Q: What does r2SCAN+D3(BJ) give for WMoS2Se2 in Pm (-3% (001) biaxial strain)?
A: The d_max from W to its first coordination shell is 2.510 Å and the ε⊥ (normal to the (001) plane) is 1.709 %.

Task: estimate the r2SCAN result for ZrWO5 in Pm (+2% biaxial strain in the (001) plane).
Answer: d_max from W to its first coordination shell 2.166 Å and ε⊥ (normal to the (001) plane) -0.738 %

Task: estimate the PBE result for WMoN2 in C2/m (+0.5% strain applied along the [010] axis).
Answer: d_max from W to its first coordination shell 2.196 Å and mean transverse strain ε_trans -0.123 %

Q: What does PBEsol give for WNb6 in Fmmm (+2.4% strain applied along the [100] axis)?
A: The d_max from W to its first coordination shell is 2.790 Å and the mean transverse strain ε_trans is -0.737 %.

Task: estimate the PBE result for W3Mo in P2/m (-2.4% (100) biaxial strain).
Answer: d_max from W to its first coordination shell 2.817 Å and ε⊥ (normal to the (100) plane) 2.172 %

Q: What does r2SCAN give for WMo3 in P2/m (+2.4% strain applied along the [001] axis)?
A: The d_max from W to its first coordination shell is 2.787 Å and the mean transverse strain ε_trans is -0.686 %.

Q: What does PBE give for W3MoGe3Si5 in Cm (+0.8% strain applied along the [001] axis)?
A: The d_max from W to its first coordination shell is 2.761 Å and the mean transverse strain ε_trans is -0.111 %.

Q: What does PBEsol give for WRe in Cmmm (-1% (100) biaxial strain)?
A: The d_max from W to its first coordination shell is 2.702 Å and the ε⊥ (normal to the (100) plane) is 1.149 %.

Q: What does r2SCAN give for TiW2NbO8 in Pmmm (+3% uniaxial strain along [010])?
A: The d_max from W to its first coordination shell is 2.050 Å and the mean transverse strain ε_trans is -0.624 %.

Q: What does PBE give for W2Co2CuAl3 in Pmmm (+1.5% biaxial strain in the (100) plane)?
A: The d_max from W to its first coordination shell is 2.802 Å and the ε⊥ (normal to the (100) plane) is -2.194 %.

Q: What does PBE+D3(BJ) give for TaWS4 in Cm (+3.6% strain applied along the [100] axis)?
A: The d_max from W to its first coordination shell is 2.430 Å and the mean transverse strain ε_trans is -0.217 %.

Task: estimate the r2SCAN result for NbWTi2O8 in Pm (-1.5% (001) biaxial strain).
Answer: d_max from W to its first coordination shell 2.039 Å and ε⊥ (normal to the (001) plane) 1.789 %

Task: estimate the r2SCAN+D3(BJ) result for orthorhombic tungsten telluride (+1% strain applied along the [010] axis).
Answer: d_max from W to its first coordination shell 2.859 Å and mean transverse strain ε_trans -0.290 %

Task: estimate the PBE result for Nb2WMo in Pmm2.
Answer: d_max from W to its first coordination shell 2.825 Å

Task: estimate the PBE result for Ta5WC6 in Cmmm.
Answer: d_max from W to its first coordination shell 2.235 Å

Q: What does PBEsol give for Ti2WNiSi4 in Pm (-1.2% (001) biaxial strain)?
A: The d_max from W to its first coordination shell is 3.227 Å and the ε⊥ (normal to the (001) plane) is 1.609 %.

Task: estimate the PBEsol result for WMo2Si6 in C222 (+1.5% (010) biaxial strain).
Answer: d_max from W to its first coordination shell 2.663 Å and ε⊥ (normal to the (010) plane) -0.674 %

Task: estimate the PBE+D3(BJ) result for W3MoSe8 in Imm2 (+1% (010) biaxial strain).
Answer: d_max from W to its first coordination shell 2.542 Å and ε⊥ (normal to the (010) plane) -0.382 %

Task: estimate the PBE+D3(BJ) result for W4S5Te3 in Pm (at p = 2 GPa).
Answer: d_max from W to its first coordination shell 2.712 Å and relative change in volume ΔV/V0 -3.412 %

Task: estimate the r2SCAN result for HfWO5 in Pmn21.
Answer: d_max from W to its first coordination shell 2.161 Å

Q: What does PBE give for YW6P4Cl4 in P-1?
A: The d_max from W to its first coordination shell is 3.108 Å.

Q: What does PBE give for WMo4 in Fmmm?
A: The d_max from W to its first coordination shell is 2.746 Å.

Task: estimate the r2SCAN+rVV10 result for WMo3Se8 in Pmm2 (+1.5% (010) biaxial strain).
Answer: d_max from W to its first coordination shell 2.544 Å

Q: What does r2SCAN give for Ti2W3 in Fmmm (-1.5% (010) biaxial strain)?
A: The d_max from W to its first coordination shell is 2.770 Å and the ε⊥ (normal to the (010) plane) is 1.397 %.